First-principles data

r²SCAN+rVV10 run on As2La2Sc (#127) (remark: metallic, and in good metals electrons carry most of the heat) finished: ratio of bulk modulus to shear modulus = 2.01, longitudinal wave velocity = 4.47 km/s, shear sound velocity = 2.45 km/s, mean sound velocity v_m = 2.73 km/s, characteristic Debye temperature Θ = 275 K, minimum lattice thermal conductivity κ_min = 0.60 W m⁻¹ K⁻¹